Simulation summary

Q: What does BEEF-vdW give for magnesium metastannate (MgSnO3) in P21/m, no. 11 (ε_[010] = -0.8%, uniaxial)?
A: The calculated band-gap energy is 2.31 eV.
Measurements on MgSnO3 (phase not stated) find an optical gap of 3.38 eV (film, direct allowed, spray-deposited from 1:1 Mg:Sn solution, annealed at 500 C, Tauc plot).

Task: estimate the rVV10 result for GeBiTe2Se in C2, no. 5 (+0.5% (001) biaxial strain).
Answer: elastic strain energy 0.327 meV per atom and direction-averaged in-plane stress σip (positive for tension) 0.316 GPa

Task: estimate the PET-OMat-S (machine-learned potential) result for VCoSi in F-43m (+1.6% biaxial strain in the (001) plane).
Answer: elastic strain energy 6.912 meV per atom and direction-averaged in-plane stress σip (positive for tension) 5.175 GPa

Q: What does r²SCAN give for Ni2CuSn in P63/mmc?
A: The formation energy per atom is 0.04 eV per atom.